Calculated properties

| Compound | Case | Theory | Remark | Calculated mean energy of the majority-spin V d level in the gap (above the valence band edge) [eV] | Calculated bottom of the majority-spin V d level in the gap (above the valence band edge) [eV] | Calculated top of the majority-spin V d level in the gap (above the valence band edge) [eV] | Filling of the majority-spin V d level in the gap [%] | Share on V of the majority-spin V d level in the gap [%] |
|---|---|---|---|---|---|---|---|---|
| P-4m2 phase of Si3Ge with vanadium substituted for 2.08% of its silicon atoms (7.5×10²⁰ dopants per cm³) | ordered alloy host, neutral dopants in a periodic supercell, site with 2 Si and 2 Ge neighbors, lattice fixed at undoped r2SCAN values, C_2v site, without spin-orbit coupling | DFT (r2SCAN) | not checked against measurements; another form is close in energy, and other methods may prefer it | 0.28 | 0.17 | 0.36 | 1.0 | 84 |